r2SCAN+U run on YbCoB5O10 (P21/c) finished: electron DOS mass mde = 25 m_e, CB effective density of states at room temperature = 3e+21 cm^-3, energy separation to the next conduction band of the same spin = 0.00 eV, hole effective mass mh* = 39 m_e, m*_DOS,h = 15 m_e, hole effective density of states (Nv) at room temperature = 1.4e+21 cm^-3
r2SCAN+rVV10 run on RhSCl (P3m1) finished: electron DOS mass mde = 5.6 m_e, CB effective density of states at room temperature = 3.4e+20 cm^-3, energy separation between the two lowest conduction bands = 0.05 eV, hole effective mass mh* = 1.8 m_e, m*_DOS,h = 6.9 m_e, hole effective density of states (Nv) at room temperature = 4.5e+20 cm^-3
r2SCAN run on SrPaMoO6 (P-31c) finished: electron DOS mass mde = 2.3 m_e, CB effective density of states at room temperature = 8.5e+19 cm^-3, energy separation to the next conduction band of the same spin = 0.00 eV, energy distance to the bottom of the conduction band of opposite spin = 0.37 eV, hole effective mass mh* = 15 m_e, m*_DOS,h = 13 m_e
r2SCAN+rVV10 run on La2OCl3 (C2/m) finished: electron DOS mass mde = 8.9 m_e, CB effective density of states at room temperature = 6.7e+20 cm^-3, energy separation between the two lowest conduction bands = 0.01 eV, hole effective mass mh* = 24 m_e, m*_DOS,h = 12 m_e, hole effective density of states (Nv) at room temperature = 1.1e+21 cm^-3